{"formula": "freestanding (001)-oriented tetragonal ZrO2 (P42/nmc) thin film with a thickness of 6 cation layers", "case": "(a, b, c) = (3.6, 3.6, 5.2) Å for indexing, 2:1 Cl-for-O exchange on both faces, 1 O replaced per face per 26 Å² cell", "xc": "r2SCAN+rVV10", "remark": "not checked against measurements; it may have no barrier to the lower form; only metastable", "change from the bulk in the spacing between cation layers 1 and 2 (counted from the surface, mean of both faces) [%]": -3.0, "change from the bulk in the spacing between cation layers 2 and 3 (counted from the surface, mean of both faces) [%]": 0.2, "change from the bulk in the spacing between cation layers 3 and 4 (counted from the surface, mean of both faces) [%]": -0.6}
{"formula": "vacuum-separated HfO2 (011) slab containing 12 cation planes and constructed from the non-centrosymmetric orthorhombic structure (space group Pca2_1)", "case": "Ps along c, 1×2 surface mesh, O²⁻ added to and removed from the positive and negative faces respectively, 1 each per 74 Å² cell", "xc": "r2SCAN+rVV10", "remark": "not checked against measurements", "change from the bulk in the spacing between cation layers 1 and 2 (counted from the polarization's positive face) [%]": -16.8, "change from the bulk in the spacing between cation layers 2 and 3 (counted from the polarization's positive face) [%]": 5.1, "change from the bulk in the spacing between cation layers 3 and 4 (counted from the polarization's positive face) [%]": -2.3, "change from the bulk in the spacing between cation layers 4 and 5 (counted from the polarization's positive face) [%]": 0.6, "change from the bulk in the spacing between cation layers 5 and 6 (counted from the polarization's positive face) [%]": -0.7, "change from the bulk in the spacing between cation layers 6 and 7 (counted from the polarization's positive face) [%]": 0.3}
{"formula": "a free-standing (001) film of 6 cation layers cut from polar orthorhombic (Pca21) Hf0.5Zr0.5O2", "case": "polar axis c, Hf and Zr in alternate planes, with 3 H2O taken up on each face and 1 × (H⁺ taken off on the positive face and H⁺ added on the negative face) per 26 Å² cell", "xc": "r2SCAN+rVV10", "remark": "not checked against measurements", "change from the bulk in the spacing between cation layers 1 and 2 (counted from the polarization's positive face) [%]": -0.3, "change from the bulk in the spacing between cation layers 2 and 3 (counted from the polarization's positive face) [%]": -0.5, "change from the bulk in the spacing between cation layers 3 and 4 (counted from the polarization's positive face) [%]": -0.2, "change from the bulk in the spacing between cation layers 4 and 5 (counted from the polarization's positive face) [%]": 0.1, "change from the bulk in the spacing between cation layers 5 and 6 (counted from the polarization's positive face) [%]": -0.8}
{"formula": "unsupported (100) thin film of brookite-phase TiO2 with 6 cation layers", "case": "pristine surface, indexed using lattice parameters 9.2, 5.4 and 5.1 Å", "xc": "r2SCAN+rVV10", "remark": "this method missed its lab check", "change from the bulk in the spacing between cation layers 1 and 2 (counted from the surface, mean of both faces) [%]": -3.5, "change from the bulk in the spacing between cation layers 2 and 3 (counted from the surface, mean of both faces) [%]": 0.0, "change from the bulk in the spacing between cation layers 3 and 4 (counted from the surface, mean of both faces) [%]": -0.9}